DFT results

Formula & Theory & Result \\
\hline
I-transfer step from adsorbed Al(CH3)2I to the Mo(111) surface, Al(CH3)2I* → Al(CH3)2* + I* & RPBE//rev-vdW-DF2 & activation barrier from the adsorbed reactant 0.06 eV; energy of the transition state relative to the gas-phase reactant -2.24 eV \\
the reaction cyclo[C(C(CH)(CH2))CCHC(CH3)CHCH]* → cyclo[C(C(CH)(CH2))CCHC(CH2)CHCH]* + H* on Ru(10-15) & RPBE//rev-vdW-DF2 & activation barrier from the adsorbed reactant 0.76 eV \\